Simulation summary

In experiments on Pt2Si (I4/mmm), the work function is 5.6 eV. At the PBEsol level, the (101) surface of Pt2Si [I4/mmm] shows a work function of 5.01 eV. At the HSE06 level, Ba4Mn3O10 [Cmce] shows an average volume per atom of 13.9 Å³/atom. At the r²SCAN+rVV10 level, the (100) surface of La5Pb2As [Pbam] shows a surface energy per unit area of 0.94 J/m². According to HSE06+D3, rhombohedral Al1 Sb1 Te1 Zn1 [R3m, No. 160] has a formation enthalpy of -0.34 eV per atom.